r²SCAN+D3(BJ) gives C substituting for N (site 3 of 4) in Sc6InN7 in I4/mmm (14.3% C) (remark: doubtful) a total spin magnetic moment of the cell of 0.309 Bohr magnetons and a highest spin moment of any atom of 0.126 Bohr magnetons.
r2SCAN predicts that substitutional P on the O site (P_O) in 3R-cuprous aluminate (site fraction 1/14) has a total spin magnetic moment of the cell of 1 Bohr magnetons and a highest spin moment of any atom of 0.231 Bohr magnetons.
MS-B86bl predicts that substitutional C on the O site (C_O) (5-fold site) in yttrium orthoaluminate perovskite (site fraction 1/24) has a total spin magnetic moment of the cell of 1.998 Bohr magnetons and a highest spin moment of any atom of 0.735 Bohr magnetons.
MVS predicts that substitutional Ba on the Rb site (Ba_Rb) (site 1 of 2) in rubidium indium bismuth bromide (Rb2InBiBr6) in R3, rhombohedral (site fraction 1/6) (remark: doubtful: the run may have ended in a false, metastable or unconverged electronic or spin state) has a total spin magnetic moment of the cell of 1.075 Bohr magnetons.